According to SevenNet-0 (machine-learned potential), ZrPt2 (No. 71) (remark: without LO-TO splitting) has a highest zone-center phonon frequency of 135 cm-1.
At the MACE-MPA-0 (machine-learned potential) level, Cu2SnO4 (C2/m) (remark: without LO-TO splitting) shows a highest zone-center phonon frequency of 584 cm-1.
At the MACE-MPA-0 (machine-learned potential) level, CoReAs2 (No. 194) (remark: without LO-TO splitting) shows a highest zone-center phonon frequency of 220 cm-1.
At the MACE-MPA-0 (machine-learned potential) level, Sr2Ni4GeP3 (No. 38) (remark: without LO-TO splitting) shows a highest zone-center phonon frequency of 299 cm-1.
According to MACE-MPA-0 (machine-learned potential), In7P2As2Sb3 (No. 160) (remark: without LO-TO splitting) has a highest zone-center phonon frequency of 288 cm-1.
According to PET-MAD-S 1.6 (machine-learned potential), MgGaScSe2STe (P1) (remark: without LO-TO splitting) has a highest zone-center phonon frequency of 337 cm-1.
At the PET-OMat-S (machine-learned potential) level, Ga5Al3P6As2 (No. 8) (remark: without LO-TO splitting) shows a highest zone-center phonon frequency of 431 cm-1.
At the PBEsol level, Sr2Cu2Cr2TeS5 (No. 6) (remark: without LO-TO splitting) shows a highest zone-center phonon frequency of 319 cm-1.